bare Rh(111), ordered monolayer of the thiol C11H24S (R-SH → RS* + ½ H2, R = undecyl), 5.36 molecules per nm², 1 per cell
functional: optB88-vdW on rev-vdW-DF2 geometries
remark: not checked against measurements; noisy by about 0.05 eV
work function of the uncoated surface: 5.47 eV

V_O–2F complex near the interface of m-HfO2(001) on a-SiO2, m-HfO2 side of interface 1, defect-interface separation 5.9 Å
functional: HSE
remark: one site in one model; its depth differs with its charge
net spin moment (charge state -2): 0.00 μB

Ru(0001) slab with an ordered (2×2) overlayer of O adatoms in threefold hcp positions (¼ monolayer), C atom (bonded to 3 H and C; one of 2 alike) of intact adsorbed SiH3(NEt2), θ = 0.99 nm⁻²
functional: r²SCAN ΔSCF on r²SCAN+rVV10 geometries
remark: not checked against measurements; at best metastable, as a reacted form is lower; the hole is probably overscreened in this small cell
core-level C 1s binding-energy shift (relative to C bonded to 3 H and C in gaseous SiH3(NEt2), after adding the adsorbate-free surface's work function): -0.88 eV
final-state (screening) part of the C 1s shift (relative to C bonded to 3 H and C in gaseous SiH3(NEt2), after adding the adsorbate-free surface's work function): -1.53 eV

SiH2I adsorbate on a tetragonal MoSi2(112) slab with Si termination and a pre-existing I adlayer of 5.6 atoms nm⁻², in-plane cell area 1.24 nm²
functional: RPBE//rev-vdW-DF2
remark: the same calculation in rev-vdW-DF2 missed its lab check on clean surfaces; the surface itself rearranges; the layer rearranges into a higher form than its reference, and a lower one may exist; an adsorbed state may be short-lived; the search may have missed a lower arrangement of the layer
formation energy (against SiH4(g), HI(g) and H2(g)): 0.64 eV
change in adsorption energy from the clean surface (positive if weaker): 1.77 eV